Crystal  Symmetry  Theory  Calculated energy band gap [eV]
C₃H₃PN₂  Cm  HSE06  5.4
Al1 Ca1 F6 Rb1  F4̄3m  r²SCAN0  10.9